First-principles data

* CH$_2$OH adsorbed on the Mo(110) surface at an ethylbenzene precoverage of 1.7 nm⁻², 1.75 nm² cell, PhEt: ethylbenzene: rev-vdW-DF2 (remark: this method missed its lab check on clean surfaces; the search may have missed a lower arrangement of the layer; the clean surface's cell may differ in width) ΔE$_{ads}$ relative to the clean surface (positive = weaker adsorption) 0.14 eV